Calculated properties

[r2SCAN] Sn4Ge7Si (P3m1, trigonal), neutral Si-on-Ge antisite defect (site 7 of 7), 36-atom host supercell, chemical potentials taken from the elemental phases (remark: doubtful: it includes the strain energy of another functional's geometry): formation energy = 0.17 eV
[PBE] BiSb3Te4Se2, sheet: mean nearest-neighbor separation = 2.961 angstrom, vertical height h between the lowest and highest atoms = 7.351 angstrom, a = 4.255 angstrom, b-axis length = 7.386 angstrom, avg. distance from Bi to its 6 NNs = 3.155 angstrom, avg. distance from Sb to its 6 NNs = 3.047 angstrom
[PBEsol] Ag2CuSn(100) (Pmn21, orthorhombic), 9.2-Å-thick slab: mean nearest-neighbor separation = 2.765 angstrom, vertical distance between the film's topmost and bottommost nuclei = 7.126 angstrom, minimum nearest-neighbour distance = 2.666 angstrom
[r2SCAN] La4MnFeCo2Si4 (I-42m): density of states N(E) averaged over approximately E_F ± 0.4 eV = 0.637 states/eV per atom
[PBE] Cu3Al(001) (Pmmn, orthorhombic), 13.7-Å-thick slab: mean nearest-neighbor separation = 2.562 angstrom, vertical distance between the film's topmost and bottommost nuclei = 11.89 angstrom, minimum nearest-neighbour distance = 2.534 angstrom
[LDA] TaGaAs (C2): density of states N(E) averaged over approximately E_F ± 0.2 eV = 0.420 states/eV per atom
[r2SCAN] In2GaAs3(11-20) (P3m1, trigonal), 10.7-Å-thick slab: surface energy γ = 0.56 J/m^2
[PBEsol] MgZnO2 (Pmn21), (100) surface, 9.8 Å film: surface energy γ = 1.25 J/m^2
[LDA] SnGeO4 (Cmmm, orthorhombic): mean atomic volume = 10.5 A^3/atom
[PBE+D3(BJ)] trigonal Te, neutral Li at an interstitial site, 27-atom host supercell, chemical potentials taken from the elemental phases (remark: doubtful): formation energy = -0.76 eV
[PBE] Ti2NBr (P-6m2, hexagonal): second-order elastic constant C13 = 47.18 GPa, second-order elastic constant C33 = 267.6 GPa, second-order elastic constant C44 = 62.44 GPa, Poisson's ratio (Voigt–Reuss–Hill average) = 0.220, longitudinal sound speed in the polycrystalline material = 6.495 km s⁻¹, polycrystalline transverse sound velocity = 3.894 km s⁻¹
[r2SCAN] ZrTiSe4, substitutional Cl on the Se site (next to 2 Ti and 1 Zr) in a sheet, 1 out of 24: substitution energy E_sub = -0.99 eV
[r2SCAN] CuAl2-type Zr2Rh(101), 4.2-Å-thick slab: vacuum work function = 3.61 eV
[LDA (VWN)] MnFe2CoNi2(001) (P2/m, monoclinic), 6.1-Å-thick slab: magnetic moment = 2.02 Bohr magnetons per atom
[PBE] MnFe2Pt (Pmm2, orthorhombic), substitutional Pb on the Pt site (8-fold site), dopant: Pb, 25%: density of states N(E) averaged over approximately E_F ± 0.4 eV = 1.031 states/eV per atom, spin polarization ratio near the Fermi energy = -36.97 %, total spin magnetic moment of the cell = 35.58 μ_B, max. atomic spin moment m_s = 3.252 μ_B
[PBEsol] Ge7Si3 (Cm): a = 6.871 angstrom, b-axis length = 3.968 angstrom, cell length c = 16.33 angstrom
[r2SCAN] Ta2NbN3(010) (Amm2, orthorhombic), 7.3-Å-thick slab (remark: doubtful: it includes the strain energy of another functional's geometry): surface energy γ = 3.36 J/m^2
[PBE] KScSTe (R3m, rhombohedral), neutral native Sc interstitial, 28-atom host supercell: largest atomic shift in the host crystal = 0.335 angstrom
[PBE+D3(BJ)] In3Al2GaS3Se3 (Cm, monoclinic): mean atomic volume = 25.2 A^3/atom
[MACE-MPA-0+D3(BJ) (machine-learned potential)] MgSe2O5 (Pbcn): E_f = -1.55 eV atom⁻¹
[LDA] Sc2Ge2Te5 (P-3m1), neutral Ge interstitial, 36-atom cell, from the pure elements: formation energy = 1.13 eV
[PBE] W2MoSi6 (C222, orthorhombic) (remark: doubtful: it includes the strain energy of another functional's geometry): E_f = -0.33 eV atom⁻¹
[RPBE] AuBi2, thin film exposing the (111) face, thickness of about 8 Å, with substitution of the outermost Bi by Sb: density of states N(E) averaged over approximately E_F ± 0.2 eV = 0.501 states/eV per atom
[optB88-vdW] orthorhombic PtSi (Pnma, orthorhombic), neutral native Pt interstitial, 32-atom host supercell: density of states N(E) averaged over approximately E_F ± 0.4 eV = 0.241 states/eV per atom